Simulation summary

DFT-r2SCAN gives the 7 O atoms (those within 4 Å of the defect) at interstitial H (charge -1; as H on metal; nearest metals Ga at 1.6 Å, In at 2.2 Å, Zn at 3.5 Å, Zn at 3.8 Å and In at 4.0 Å) in low-density a-InGaZnO4 (ρ = 4.75 g/cm³) (remark: not checked against measurements; a learned potential made the glass; usually not the lowest form at this charge; without the cell's charged background, about 0.2 eV higher per unit of positive charge) an average initial-state O 1s core-level binding energy shift relative to the same atoms in the defect-free structure of -0.11 eV.